amorphous SiO2 surface with OH at an areal density of 4.1 nm⁻², C atom (bonded to 2 H, C and Al; one of 3 alike) of intact adsorbed AlEt3, coverage 0.69 per nm² / r2SCAN on r2SCAN+rVV10 geometries (remark: one small patch, and a learned potential made the glass; the surface is metastable, as it has a lower form; at best metastable, as a reacted form is lower) / Bader charge on C in the ground state -0.63 e / atoms-in-molecules (AIM) charge on C with the core vacancy present and its charge counted -1.31 e / screening electrons gained by the adsorbate with the core hole (Bader count, which overstates charge transfer) 0.07 / max–min spread in initial-state C 1s chemical shifts among like atoms 0.55 eV